DFT results

| crystal | system | theory | remark | stable charge across the gap of amorphous InGa3Zn2O8 [e] |
|---|---|---|---|---|
| substitutional Ge on an Ga site near the amorphous HfO2/amorphous InGa3Zn2O8 interface | 0.6 Å into the amorphous InGa3Zn2O8 from interface 2, at a site bonded to 4 O | HSE06 hybrid DFT | one site in one model; shallow levels aren't counted; includes a wider rearrangement of the stack | 1 |
| substitutional W on an Ga site near the amorphous Al2O3/amorphous InGa3Zn2O8 interface | 0.6 Å into the amorphous InGa3Zn2O8 from interface 1 | TASK | one site in one model; shallow levels aren't counted; includes a wider rearrangement of the stack | 3 |